| crystal | symmetry | system | theory | remark | mean electron mass [electron masses] | experiment |
|---|---|---|---|---|---|---|
| 1:2 ordered perovskite barium magnesium tantalate | - | - | MS2 | - | 0.71 | - |
| C12H4F4Cl2Se2 | P-1 | - | HSE06+D3 | doubtful | 3.77 | - |
| C6H9N5Pd | P-1 | - | r2SCAN+D3(BJ) | doubtful | 5.24 | - |
| Zr4N4AtI3 | P-1 | - | rev-vdW-DF2 | - | 0.41 | - |
| C14H12O8S4 | P-1 | +1.2% axial strain in the [100] direction | rVV10 | doubtful | 3.32 | - |
| YAlCO | P6_3mc | - | DFT-r2SCAN | - | 0.49 | - |
| C6H3Cl2NO2 | P21/m | - | r2SCAN+D4 | - | 2.48 | - |
| Si | C2/m | +1.2% biaxial strain in the (010) plane | DFT-r2SCAN | doubtful: the k-points may have missed a band edge, or a crossing of bands | 0.30 | unstrained Si (phase not stated): electron mass = 0.19 m_e (lowest value of the anisotropic mass) |
| hexachlorobenzene (C6Cl6) | - | - | HSE06+D3(BJ) | - | 2.40 | - |
| Cd5SeTe4 | I-4 | +6.75% [110]/[001] shear strain | DFT (LDA) | doubtful: the gap is so narrow that the bands may be inverted | 0.04 | - |
| Al5PSb4 | R3m | +0.5% equibiaxial strain in (0001) | DFT-PBEsol | doubtful: the gap is so narrow that the bands may be inverted | 0.13 | - |
| Li8SnSiO8 | Amm2 | - | DFT (LDA) | - | 0.67 | - |